DFT results

r2SCAN+rVV10 run on polar orthorhombic (Pca21) Hf0.5Zr0.5O2 with Gd on 6.25% of the cation sites and compensating vacancies on 1.56% of the O sites, (001) film at 0% biaxial strain, one quasi-random Hf15Zr15Gd2O63 cell finished: effective coordination of Gd atoms = 6.4, average bond length of Gd = 2.294 Å, effective coordination of Hf atoms = 6.7, average bond length of Hf = 2.131 Å, effective coordination of Zr atoms = 6.6, average bond length of Zr = 2.142 Å
r2SCAN+rVV10 run on gadolinium-doped HfO2, monoclinic P21/c polymorph, 6.25% cation-site substitution, 1.56% of O sites vacant as compensation, on a (001) polar-phase template at +3% epitaxial strain, in its own energetically favored orientation, one Hf30Gd2O63 quasirandom configuration finished: effective coordination of Gd atoms = 6.7, average bond length of Gd = 2.300 Å, effective coordination of Hf atoms = 6.5, average bond length of Hf = 2.128 Å, effective coordination of O atoms = 3.4, average bond length of O = 2.136 Å